With DFT-r2SCAN, we obtain for a C vacancy near the interface of Al2O3 on 4H-SiC(0001) (1.4 Å into the 4H-SiC from interface 1, the Si face, (0001), of 4H-SiC against Al2O3, at a site bonded to 4 Si) (remark: one site in one model; the same calculation in HSE06 missed its lab check) an effective correlation energy U (charge -1) of -0.27 eV.

With TASK, we obtain for O vacancy in the vicinity of the a-SiO<sub>2</sub>/a-ZrO<sub>2</sub> interface (1.4 Å into the amorphous SiO2 from interface 2, at a site bonded to 2 Si + 1 Zr) (remark: one site in one model; not converged with the cell's size; the same calculation in HSE06 missed its lab check) an effective correlation energy U (charge 0) of 1.79 eV.

With HISS, we obtain for H interstitial (H_i) near the interface, o-Hf<sub>0.5</sub>Zr<sub>0.5</sub>O<sub>2</sub>(100) on a-Al<sub>2</sub>O<sub>3</sub> (3.6 Å into the amorphous Al2O3 from interface 1, bonded to 1 O at charge +1, bonded to 2 Al at charge -1) (remark: one site in one model; includes a wider rearrangement of the stack; the same calculation in HSE06 missed its lab check) an effective correlation energy U (charge 0) of -3.24 eV.

Calculations on N_O near the a-HfO<sub>2</sub>/a-InGa<sub>3</sub>Zn<sub>2</sub>O<sub>8</sub> interface (1.5 Å into the amorphous InGa3Zn2O8 from interface 1, at a site bonded to 2 Ga + 1 Hf) with HISS (remark: one site in one model; includes a wider rearrangement of the stack; not converged with the cell's size; the same calculation in HSE06 missed its lab check) yield an effective correlation energy U (charge 0) of -1.13 eV.